First-principles data

| Formula | Symmetry | Functional | Result |
|---|---|---|---|
| monoclinic KNa₉Tl₃ | C2/m, monoclinic | DFT-r2SCAN | average volume per atom 33.8 A^3/atom |
| monoclinic Rb₂AcPuTe₄ | P2/m, monoclinic | r2SCAN+rVV10 | electron effective mass for density of states calculations 16 m_e; effective density of states at the conduction band edge at room temperature 1.5e+21 cm^-3; energy offset of the next same-spin conduction band 0.01 eV; mh* 4.2 m_e; valence-band density-of-states effective mass 3.1 m_e; valence band effective density of states Nv at room temperature 1.4e+20 cm^-3 |
| AcScMgGe2 | I-4m2 | DFT-r2SCAN | DOS(EF) (with SOC) 0.23 per eV per atom |
| rhombohedral CsGdS₂ | R-3m, rhombohedral | r2SCAN+rVV10 shifted to the HSE06 gap | direct-transition absorption onset at α = 1 × 10⁴ cm⁻¹ 3.50 eV; computed absorption threshold measured from the band-gap energy 0.46 eV; direct-transition absorption onset at α = 10 × 10⁴ cm⁻¹ 3.65 eV; direct-transition absorption coefficient α(589 nm) 0.00 per μm; ideal solar cell efficiency η (thickness L = 0.5 μm, direct absorption) 1.6 % |
| tetragonal ZrNi₉Sn₂ | P4/mmm, tetragonal | DFT-r2SCAN | density of states at the Fermi energy 0.32 per eV per atom |
| orthorhombic Ca₂Pt₅Ge₃ | Ibam, orthorhombic | DFT-r2SCAN | mean Bader effective charge QB of Ca 1.47 e; mean Bader effective charge QB of Pt -0.85 e; mean Bader effective charge QB of Ge 0.44 e |
| triclinic C₁₀H₄CuN₅O₂ | P-1, triclinic | r2SCAN+rVV10 | average QTAIM atomic volume of Cu 12.6 Å3; average QTAIM atomic volume of C 8.8 Å3; average QTAIM atomic volume of O 17.7 Å3; average QTAIM atomic volume of N 18.0 Å3; average QTAIM atomic volume of H 4.8 Å3 |
| monoclinic AuIn₂ | P2₁/m, monoclinic | DFT-r2SCAN | density of states at the Fermi energy 0.38 per eV per atom |